First-principles data

| compound | symmetry | case | functional | electronic density of states near the Fermi level (within about 0.2 eV) [states/eV per atom] |
|---|---|---|---|---|
| SrLa2Sn2 intermetallic | P4/mbm | (100)-oriented surface, film 13.5 angstroms in thickness | HSE06 | 0.454 |
| Ta2W3Mo2 intermetallic | - | film with its surfaces parallel to the (10-11) planes, about 11 Å thick, orientation given in the ordered crystal's axes, with niobium in place of the outermost tantalum | LDA | 0.728 |